DFT results

uncharged aqueous species [Ti(C₂H₄NO₂)₂(OH)₂], distorted octahedral, singlet, ligand bound by 2 amine N and 2 carboxyl O; ligand, in any protonation state: glycinate by ωB97M-V/SMD//B3LYP-D4 with no outer waters => WBI_min(Ti–O_carboxyl) 0.51, maximum Ti–O(carboxyl) Wiberg bond index (WBI) 0.59, lowest Wiberg bond order from Ti to the ligand's amine N 0.29, highest Wiberg bond order from Ti to the ligand's amine N 0.40, smallest Ti–O(hydroxide) Wiberg bond index (WBI) 0.99, largest Ti–hydroxide Wiberg bond order 1.06
uncharged aqueous species [Ti(C₅H₇NO₄)(OH)₂(H₂O)], distorted octahedral, singlet, ligand bound by 1 amine N and 2 carboxyl O; ligand, in any protonation state: L-glutamate by ωB97M-V/SMD//B3LYP-D4 with no outer waters => WBI_min(Ti–O_carboxyl) 0.53, maximum Ti–O(carboxyl) Wiberg bond index (WBI) 0.57, Wiberg bond order of the Ti–N(amine) bond 0.31, smallest Ti–O(hydroxide) Wiberg bond index (WBI) 1.04, largest Ti–hydroxide Wiberg bond order 1.05, WBI for the Ti–O_water bond 0.36
uncharged aqueous species [Ti(C₆H₆NO₆)(OH)(H₂O)], distorted octahedral, singlet, ligand bound by 1 amine N and 3 carboxyl O; ligand, in any protonation state: nitrilotriacetate by ωB97M-V/SMD//B3LYP-D4 with no outer waters => WBI_min(Ti–O_carboxyl) 0.65, maximum Ti–O(carboxyl) Wiberg bond index (WBI) 0.66, Wiberg bond order of the Ti–N(amine) bond 0.27, Ti–hydroxido Wiberg BO 1.16, WBI for the Ti–O_water bond 0.34